We ran r2SCAN+rVV10//rev-vdW-DF2 on the reaction 2 MoOF4(g) + 3/4 Si2H6(g) → Mo(s) + MoO2F2(g) + 3/2 SiF4(g) + 9/4 H2(g) (remark: this method missed its lab check, putting depositions too far uphill) and found that its reaction energy from total electronic energies is -6.14 eV, its reaction free energy ΔG(T = 200 °C, pi = 1 bar for each gas) is -7.14 eV, its reaction free energy ΔG(T = 300 °C, pi = 1 bar for each gas) is -7.33 eV and its reaction free energy ΔG(T = 400 °C, pi = 1 bar for each gas) is -7.53 eV.
When a Zn atom (with a share of the trapped electrons; neighbours O at 2.02, 2.05, 2.11 and 2.43 Å; nearest metal In at 2.69 Å; 2.67 Å from the defect) at interstitial H (charge -1; as a hydroxyl; nearest metals Ga at 2.3 Å, Ga at 2.4 Å, Ga at 2.7 Å, Zn at 2.7 Å and Zn at 2.7 Å) in InGaZnO4 (amorphous) is calculated with r2SCAN meta-GGA (remark: not checked against measurements; a learned potential made the glass; the structure isn't a minimum in HSE06; it may ionize in a larger cell; metals trap two of the electrons, and in HSE06 such forms are almost never as stable as charge +1; includes a lasting rearrangement of the glass; without the cell's charged background, about 0.2 eV higher per unit of positive charge; with the core hole its sign may differ), the initial-state Zn 1s core-level binding energy shift relative to the Zn average in the defect-free film is 0.64 eV and the ΔEB(Zn 1s, initial state) with respect to the same site in the defect-free cell is 0.87 eV.
When the gas-phase reaction InF3(NCMe) → InF3 + MeCN (NCMe: acetonitrile) is calculated with r2SCAN-D4//PBE0-D3(BJ) (remark: this method missed its lab check), the bond strength as the dissociation enthalpy at T = 298 K is 106.6 kJ mol⁻¹.
When a native O interstitial (O(i)) in bixbyite In2O3 (No. 206) (charge +1, spin 1/2, about C1 symmetry, nucleus: In with 5 O at 2.07 to 2.20 Å, 2.92 Å from the atom with the most spin) is calculated with HSE06 hybrid DFT, the CQ(¹¹⁵In) is -136 MHz, the quadrupole asymmetry parameter is 0.83, the site spin magnetisation (Voronoi-cell integration) is 0.001 electrons, the atomic p spin population ρp (PAW sphere) is -0.001 electrons and the d-orbital spin population in the atom's PAW sphere is 0.002 electrons.
We ran TASK on r2SCAN geometries on GaAs (F-43m) with Se on 3.7% of the As sites (8.1×10²⁰ cm⁻³) (periodic array of neutral dopants, at the undoped r2SCAN lattice, no spin-orbit coupling) (remark: not checked against measurements; the Fermi level is uncertain; the sampled k-points may miss some valleys) and found that its Fermi level position with respect to the conduction band edge (EF − Ec) is 0.760 eV.
When the Mn-doped Σ9 (114)[1-10] symmetric tilt grain boundary in fcc Cu (dopant on Cu site, 3.69 dopant atoms/nm²) is calculated with r2SCAN + Landauer transport (remark: this method missed its lab check on pure metals' clean boundaries; a lower structure may exist; what a magnetic solute adds depends strongly on the functional; may not be converged), the change in specific resistance relative to the clean grain boundary is 0.088 fΩ m², the resistance-area product is 0.206 fΩ m², the average electron reflection coefficient is 18.9 % and the Landauer conductance per unit area is 0.9189 ×10¹⁵ S/m².
When the gas-phase ion-pair formation e⁻ + IrCl2 → IrCl⁺ + Cl⁻ + e⁻ is calculated with r2SCAN-D4//ωB97X-D3(BJ) (remark: not checked against measurements), the thermochemical reaction threshold ΔE(0 K) is 9.66 eV.
We ran r2SCAN+rVV10 on the etch step (*O)3Si(CH3) + HF(g) + NH3(g) → (*O)3SiF + CH4(g) + NH3(g) (HF replacing CH3, with NH3 as the proton's relay) on amorphous SiO2 with 4.1 × 10¹⁴ Si-CH3 groups/cm² (Si site with initial Si-O bond lengths of 1.62, 1.64 and 1.67 Å and Si-C of 1.85 Å, cleavage of the 1.85 Å bond, 1.45 nm² surface cell) (remark: one patch of a glass that a learned potential made; one site of one small amorphous model) and found that its transition-state imaginary frequency ν‡ (lower limit) is 1105 cm⁻¹.
When aq. H2O2 oxidation of Ge(OH)2F-SiH3 (Ge-Si bond, SiGe cluster model) (explicit solvation by 3 extra waters, 1 molar etchant, oxidation in more than one elementary step) is calculated with ωB97M-V/SMD//B3LYP-D4 (remark: this method missed its lab check), the electronic energy of the fourth transition state relative to the separated reactants (Ge-O forms, O-O breaks and 3 H transfers) is 1.0 kJ/mol and the electronic energy of the post-reactive complex measured from the reactants at infinite separation is -479.5 kJ mol⁻¹.
We ran HSE06 ΔSCF on an N atom (bonded to 4 Si at 1.79 to 2.03 Å; 4.6 Å from the defect's centre; 3.0 Å into the amorphous Si3N4 from the interface) at an O vacancy (charge +2; 0.4 Å into the amorphous Si3N4 from the interface) in a stack of SiO2/Si3N4 interface (remark: atoms' shifts narrowly missed their lab check; one small model of the interface) and found that its N 1s core-level shift relative to the same atom in the defect-free structure is 1.96 eV.
When the gas-phase ion-pair formation e⁻ + OH → O⁻ + H⁺ + e⁻ is calculated with r2SCAN-D4//ωB97X-D3(BJ) (remark: not checked against measurements), the thermochemical reaction threshold ΔE(0 K) is 16.55 eV.
We ran optB88-vdW//rev-vdW-DF2 on the reaction TiI4* + SiCl3* → TiI3* + SiCl3I* on Si-terminated TiSi(210) (axes b < c < a) (remark: this method puts whole depositions too far uphill) and found that its ΔE of reaction with adsorbates at infinite separation is 1.50 eV.